First-principles data

formula & symmetry & case & method & remark & result \\
\hline
Ti$_{5}$Nb$_{3}$C$_{2}$N$_{6}$ & Pm, #6 & Hf dopant on a Nb site (Hf$_{Nb}$) (next to 1 C and 5 N), 1/6 substitution & r2SCAN+SOC & - & D(E) averaged from about 0.4 eV below to about 0.4 eV above E$_{F}$ 0.379 states/eV per atom \\
MnRh$_{4}$CuGa$_{2}$ & P4/mmm, #123 & - & r²SCAN & not the ground state & D(E) averaged from about 0.4 eV below to about 0.4 eV above E$_{F}$ 0.717 states/eV per atom; spin polarization near the Fermi level 19.73 %; largest single-site spin moment (m$_{max}$) 3.906 Bohr magnetons \\
RhIn4 & P2/m & neutral In-on-Rh antisite, 30-atom cell & HSE & - & D(E) averaged from about 0.4 eV below to about 0.4 eV above E$_{F}$ 0.410 states/eV per atom \\
Ba$_{4}$ScNb$_{3}$O$_{12}$ & Im$\bar{3}$m, #229 & - & SCAN+rVV10 & - & D(E) averaged from about 0.4 eV below to about 0.4 eV above E$_{F}$ 0.252 states/eV per atom \\
Sc$_{3}$P$_{2}$ & Pnma, #62 & As dopant on a P site (As$_{P}$) (8-fold site), 12.5% As substitution & HSE12s+SOC & - & D(E) averaged from about 0.4 eV below to about 0.4 eV above E$_{F}$ 0.505 states/eV per atom \\
La3IrPd2Sn3 & P-62m & neutral Sn interstitial, 27-atom cell & r2SCAN-L & - & D(E) averaged from about 0.4 eV below to about 0.4 eV above E$_{F}$ 0.367 states/eV per atom \\
VB$_{3}$ & R$\bar{3}$m, #166 & neutral vanadium vacancy (Vac$_{V}$), simulation box of 32 atoms & HSE & - & D(E) averaged from about 0.4 eV below to about 0.4 eV above E$_{F}$ 0.217 states/eV per atom \\
Sn3Te & P4/mmm & Sb substituting for Sn (next to 4 Sn and 2 Te), 1 in 24 & HSE & - & D(E) averaged from about 0.4 eV below to about 0.4 eV above E$_{F}$ 0.375 states/eV per atom \\
La$_{5}$AgPb$_{3}$ & P6$_{3}$/mcm, #193 & - & r²SCAN & - & D(E) averaged from about 0.4 eV below to about 0.4 eV above E$_{F}$ 0.899 states/eV per atom; shear modulus (VRH average) 24.16 GPa; Young's modulus (Voigt–Reuss–Hill average) 62.35 GPa; elastic stiffness coefficient c$_{11}$ 93.38 GPa; elastic stiffness coefficient c$_{12}$ 46.29 GPa; elastic stiffness coefficient c$_{13}$ 31.60 GPa \\
Ti2In2N & R-3m & neutral O interstitial, 35-atom cell & HSE & - & D(E) averaged from about 0.4 eV below to about 0.4 eV above E$_{F}$ 0.387 states/eV per atom \\
Y$_{8}$Ru & P$\bar{6}$2m, #189 & neutral Y vacancy (V$_{Y}$) (11-fold site), simulation box of 27 atoms & HSE & - & D(E) averaged from about 0.4 eV below to about 0.4 eV above E$_{F}$ 1.006 states/eV per atom \\
CoPd$_{2}$Se$_{4}$ & C2/m, #12 & - & SCAN & - & D(E) averaged from about 0.4 eV below to about 0.4 eV above E$_{F}$ 0.536 states/eV per atom \\
Mg$_{5}$Ta$_{3}$N$_{8}$ & R$\bar{3}$m, #166 & - & HSE & - & D(E) averaged from about 0.4 eV below to about 0.4 eV above E$_{F}$ 0.137 states/eV per atom \\
MgTaCu$_{4}$ & F$\bar{4}$3m, #216 & - & OFR2 & - & D(E) averaged from about 0.4 eV below to about 0.4 eV above E$_{F}$ 0.676 states/eV per atom \\
Ba$_{2}$CuO$_{3}$ & Immm, #71 & N dopant on an O site (N$_{O}$) (next to 1 Cu), 6.67% N substitution & vdW-DF3-opt1 & - & D(E) averaged from about 0.4 eV below to about 0.4 eV above E$_{F}$ 0.226 states/eV per atom \\
PdPt3Cu2Al2 & Fmm2 & - & HSE & - & D(E) averaged from about 0.4 eV below to about 0.4 eV above E$_{F}$ 0.178 states/eV per atom; shear modulus (VRH average) 73.61 GPa; Young's modulus (Voigt–Reuss–Hill average) 196.2 GPa; maximum phonon frequency at Γ (simulation cell) 343.6 cm⁻¹; mixing energy relative to Pt$_{2}$CuAl and Pd$_{2}$CuAl in the Pmmm structure -4.408 meV atom⁻¹; Poisson's ratio ν$_{H}$ in the Hill approximation 0.332 \\